Simulation summary

When Os₃Ti₂Zr (space group #164) is calculated with r2SCAN meta-GGA (remark: doubtful: it includes the strain energy of another functional's geometry), the energy of formation is -0.72 eV per atom.